SrAl3B (strontium aluminum boride) [Cmmm] by r²SCAN -> magnetic moment 0.00 μ_B/atom
CuFeInO4 (copper iron indium oxide) [P2_1/m] by r2SCAN+U -> K0 169 GPa